Simulation summary

Q: What does r²SCAN give for Be2SnGeP4 (I-4) (under biaxial strain of -0.5% in the (001) plane)?
A: The volume is 18.6 Å³ per atom.

Task: estimate the r²SCAN result for LiCo2GaO4 (I-42m) (remark: not the ground state).
Answer: volume 11.3 Å³ per atom

Task: estimate the PET-OMat-S (machine-learned potential) result for WMo2Ni (I4/mmm).
Answer: volume 14.7 Å³ per atom

Q: What does HSE give for WCoPtNi (P-1)?
A: The volume is 12.7 Å³ per atom.

Q: What does HSE12 give for MgZnSSe (Pmm2)?
A: The volume is 22.8 Å³ per atom.

Task: estimate the GGA-PBEsol result for Ag2C (Fm-3m).
Answer: volume 14.1 Å³ per atom

Q: What does GFN1-xTB (tight binding) give for TiSi3C4 (R3m)?
A: The volume is 11.3 Å³ per atom.

Task: estimate the BEEF-vdW result for ReRh2 (Cmcm).
Answer: volume 14.3 Å³ per atom